arsenic–bismuth neutral-atom pair in isolation, lowest electronic state found, relative to the separated-atom limit
functional: scalar-relativistic ωB97M-V
remark: not checked against measurements
E_int at R = 0.35 Å: 9425.0 eV
E_int at R = 0.4 Å: 6518.8 eV
E_int at R = 0.45 Å: 4608.1 eV
E_int at R = 0.5 Å: 3287.5 eV
E_int at R = 0.6 Å: 1764.7 eV
E_int at R = 0.7 Å: 1023.9 eV

an isolated pair of neutral Li and Cs atoms, lowest electronic state found, relative to the separate atoms
functional: scalar-relativistic ωB97M-V
remark: not checked against measurements
E_int at R = 1.4 Å: 13.21 eV
E_int at R = 1.5 Å: 9.565 eV
E_int at R = 1.6 Å: 6.962 eV
E_int at R = 1.8 Å: 3.798 eV
E_int at R = 2 Å: 2.161 eV
E_int at R = 2.2 Å: 1.218 eV

arsenic–iridium neutral-atom pair in isolation, lowest electronic state found, relative to the separated-atom limit
functional: scalar-relativistic LDA
remark: not checked against measurements; lacks spin-orbit coupling, which matters here
E_int at R = 1.6 Å: 3.461 eV
E_int at R = 1.8 Å: -3.767 eV
E_int at R = 2 Å: -5.784 eV

germanium–arsenic neutral-atom pair in isolation, lowest electronic state found, relative to the separated-atom limit
functional: scalar-relativistic LDA
remark: not checked against measurements
E_int at R = 2 Å: -3.901 eV

an isolated pair of neutral Mo and In atoms, lowest electronic state found, relative to the separate atoms
functional: scalar-relativistic CCSD(T)
remark: not checked against measurements; less sure, as one determinant describes the pair poorly
E_int at R = 1.6 Å: 20.71 eV

lithium–titanium neutral-atom pair in isolation, lowest electronic state found, relative to the separated-atom limit
functional: scalar-relativistic LDA
remark: not checked against measurements
E_int at R = 0.07 Å: 8446.0 eV
E_int at R = 0.1 Å: 5006.9 eV
E_int at R = 0.125 Å: 3533.9 eV
E_int at R = 0.15 Å: 2625.6 eV
E_int at R = 0.2 Å: 1590.1 eV
E_int at R = 0.25 Å: 1025.4 eV

xenon–rhenium neutral-atom pair in isolation, lowest electronic state found, relative to the separated-atom limit
functional: scalar-relativistic CCSD(T)
remark: not checked against measurements; lacks spin-orbit coupling, which matters here
E_int at R = 3.25 Å: 0.234 eV
E_int at R = 3.5 Å: 0.102 eV
E_int at R = 3.75 Å: 0.031 eV

germanium–strontium neutral-atom pair in isolation, lowest electronic state found, relative to the separated-atom limit
functional: scalar-relativistic CCSD(T)
remark: not checked against measurements
E_int at R = 1.5 Å: 21.29 eV
E_int at R = 1.6 Å: 14.67 eV
E_int at R = 1.8 Å: 7.079 eV
E_int at R = 2 Å: 3.470 eV
E_int at R = 2.2 Å: 1.607 eV
E_int at R = 2.4 Å: 0.049 eV